DFT results

We ran r2SCAN + transition-state theory on interstitial hydrogen in amorphous InGaZnO4 quenched at 270 K/ps (mean across sites) (remark: a learned potential made the glass; not checked against measurements; in r2SCAN it would probably ionise first at some sites) and found that its log10 k_hop(100 °C) in s⁻¹, minimum-Ea H migration between metal cations, defect charge -1 is 2.1, its log10 k_hop(250 °C) in s⁻¹, minimum-Ea H migration between metal cations, defect charge -1 is 5.2 and its log10 k_hop(400 °C) in s⁻¹, minimum-Ea H migration between metal cations, defect charge -1 is 7.0.